Computed values

When a sheet of BSb (both in-plane lattice constants changed by +3.6%) is calculated with HSE06, the conduction band minimum below the vacuum level is 4.22 eV.
When LaSnAlTiO6 (F-43m, #216) (+2% [111] uniaxial strain) is calculated with PBE, the volume is 11.8 Å³ per atom.
We ran PET-OMat-S (machine-learned potential) on Pd3IrPt2Ge3 (Pm, #6) (+3% isotropic strain within the (010) plane) and found that its strain energy is 11.06 meV per atom and its mean in-plane stress (negative in compression) is 3.147 GPa.
When AlCl3 (C2/m, #12) is calculated with PBE+D3(BJ), the minimum optical phonon frequency ω_min at the Γ point (imaginary modes negative) is 113.8 cm-1, the mean high-frequency relative permittivity is 3.107 and the direction-averaged n(0) is 1.763. Experiment gives it a refractive index of 1.56 (at 589 nm).